First-principles data

Pt<sub>8</sub>Ag (I4/mmm)
functional: hybrid DFT (HSE06)
average DOS within approximately ±0.4 eV of the Fermi level: 0.859 states/eV per atom

LaFe<sub>2</sub>Ge (R-3m)
functional: DFT-PBEsol
remark: doubtful: it relaxed to a cell whose proportions differ from the given one's by over 8%
average DOS within approximately ±0.4 eV of the Fermi level: 0.841 states/eV per atom
spin polarisation of the electronic states near the Fermi level: -6.19 %
maximum phonon frequency at Γ (simulation cell): 309.8 cm-1
maximum site-projected spin moment: 1.420 Bohr magnetons

Cu<sub>3</sub>Al (P4/mmm)
functional: DFT (r2SCAN)
average DOS within approximately ±0.4 eV of the Fermi level: 0.284 states/eV per atom

Pd<sub>2</sub>B (I4/mcm)
functional: DFT-PBEsol
average DOS within approximately ±0.4 eV of the Fermi level: 0.386 states/eV per atom
maximum phonon frequency at Γ (simulation cell): 298.8 cm-1

Al<sub>6</sub>N<sub>4</sub>PAs (P3m1)
functional: DFT (r2SCAN)
average DOS within approximately ±0.4 eV of the Fermi level: 0.072 states/eV per atom

Hf3Mo2WN6 (R32)
functional: r²SCAN+SOC
average DOS within approximately ±0.4 eV of the Fermi level: 0.395 states/eV per atom

ThCr2Si2-type GdIr<sub>2</sub>Si<sub>2</sub>, -2% equibiaxial strain in (001)
functional: LDA+U
average DOS within approximately ±0.4 eV of the Fermi level: 0.351 states/eV per atom
maximum site-projected spin moment: 6.939 Bohr magnetons

Pt<sub>8</sub>Co<sub>2</sub>ZnHg (I4/mmm)
functional: DFT-PBEsol
average DOS within approximately ±0.4 eV of the Fermi level: 0.850 states/eV per atom
spin polarisation of the electronic states near the Fermi level: -25.78 %
modulus of rigidity (Hill average): 79.90 GPa
VRH Young's modulus: 215.9 GPa
single-crystal elastic constant C11: 324.2 GPa
single-crystal elastic constant C12: 213.7 GPa